Computed values

GGA-PBEsol predicts that orthorhombic bismuth metasilicate in Cmc2₁, #36 has a volume of 13.8 Å³ per atom.
r²SCAN predicts that Na substituting for Mg in MgCd2ZnTe4 in Pmm2 (1 in 4) has a lattice constant a of 4.534 Å, a lattice constant b of 9.181 Å, a lattice constant c of 6.424 Å, a mean distance from the doped site to its 4 nearest neighbours of 2.961 Å and a change in volume per atom of 0.948 %.
r²SCAN gives S substituting for F in TlMnAlF6 in P312 (1 in 18) a substitution energy of 4.34 eV.
HSEsol+SOC predicts that the (100) surface of Sc5Bi in Cmmm (4.5 Å film) has a work function of 3.33 eV.
PBEsol+D3(BJ) gives MgCd2Se3 in Cm a calculated widest gap near the Fermi level of 1.093 eV and a calculated gap between filled and empty levels of 1.093 eV.
HSE predicts that the (100) surface of SrAu2SnS4 in I222 (16.2 Å film) has an ionization potential of 6.17 eV.
HSE gives the (100) facet of Cd₂ZnSeTe₂ in Cmc2₁, #36 (13.2 Å thick) an ionization potential of 5.94 eV.
DFT-LDA predicts that a neutral Sn vacancy (site 2 of 2) in SnSi3C2Ge2 in P3m1 (48-atom cell) has a density of states within about 0.4 eV of the Fermi level of 0.178 states/eV per atom.
r²SCAN predicts that Cd₂SiGeO₆ in R3, #146 has a volume of 10.9 Å³ per atom.
r2SCAN+SOC gives Hf substituting for Sc in rock-salt ScS in Fm-3m (1 in 16) a substitution energy of 1.67 eV.
MACE-MPA-0 (machine-learned potential) gives VGeO4 in I41md a shear modulus (Hill average) of 99.77 GPa, a Young's modulus (Hill average) of 256.6 GPa, an elastic constant C11 of 367.4 GPa, an elastic constant C12 of 45.80 GPa, an elastic constant C13 of 153.6 GPa and an elastic constant C33 of 385.9 GPa.
GGA-PBEsol gives Sc4PtCu2Ga in R-3m a density of states within about 0.2 eV of the Fermi level of 0.739 states/eV per atom, a shear modulus (Hill average) of 44.75 GPa, a Young's modulus (Hill average) of 117.9 GPa, an elastic constant C11 of 176.2 GPa, an elastic constant C12 of 80.96 GPa and an elastic constant C13 of 64.70 GPa.
HSE gives a thin film exposing the (11-20) face of Mg₂PbS₃ (around 8 Å in thickness, indices relative to the ordered structure's axes) an ionization potential of 5.21 eV.
HSE06+D3(BJ) predicts that rock-salt cadmium oxide has a calculated band gap of 0.89 eV. Experimentally, it has a band gap of 0.84 eV (rocksalt, 300 K, indirect).
r2SCAN+D4 gives the (100) facet of magnesium sesquicarbide (Mg₂C₃) in Pnnm, #58 (15.8 Å thick) (remark: doubtful: it includes the strain energy of another functional's geometry) a surface energy of 1.58 J/m².
GGA-PBEsol predicts that In3Ga2Te5 in I4/mmm has a formation energy of -0.25 eV per atom.